Simulation summary

| crystal | system | method | remark | W 4f7/2 core-electron binding energy (CEBE) from E$_F$ on a scale anchored to one measured line [eV] | W 4f7/2 chemical shift referenced to the substrate's own W 4f7/2 line [eV] |
|---|---|---|---|---|---|
| bare W(110) | surface W atom (bonded to 10 W, and to C and O of the adsorbate; 0.1 Å above the adsorbate-free surface's top heavy atom; one of 3 alike) beside the adsorbed product of the step Ru(dmbd)(CO)3 → Ru(dmbd)(CO)2* + CO* (dmbd = 2,3-dimethylbutadiene), coverage 0.88 per nm² | RPBE ΔSCF on r2SCAN+rVV10 geometries | its lab check passed, but had no case like this; the product may have lower forms | 31.33 | -0.06 |